DFT results

GeC in #194 was studied in LDA (remark: doubtful: the gap is so narrow that the bands may be inverted), where its effective mass of electrons equals 0.08 m0.

Within r²SCAN, NbLu3O7 in #65 (remark: doubtful) is found to have an effective mass of electrons of 0.92 m0.

AlScLa2O6 in #148 ((0001) biaxial strain, ε∥ = +1.6%, ε⊥ = 0) was studied in SCAN, where its effective mass of electrons equals 2.34 m0.

Within PBE, Be2LaN2Cl in P-6m2 is found to have an effective mass of electrons of 0.73 m0.

Ge3Si3N8 in #6 (-0.8% (010) biaxial strain) was studied in r²SCAN, where its effective mass of electrons equals 0.36 m0.

Pb2SnTiO6 in R3m was studied in PBE+rVV10L, where its effective mass of electrons equals 0.95 m0.

Cd3ZnS3Se in Pm (+1.5% uniaxial strain along [010]) was studied in LDA, where its effective mass of electrons equals 0.12 m0.

NbCuO3 in #161 was studied in LDA+U, where its effective mass of electrons equals 0.68 m0.